Ga8Se7S (P3m1), -0.5% biaxial strain in the (0001) plane
functional: PBE+D3(BJ)
a-axis length: 3.733 Å
length of lattice vector c: 31.66 Å
calculated density: 4.967 g/cm³
⟨dNN⟩: 2.445 Å
shortest bond length from Ga to its first coordination sphere: 2.385 Å
maximum distance from Ga to its first-shell neighbors: 2.466 Å

Bi4O3Te3, sheet
functional: PBE
ionization energy: 5.2 eV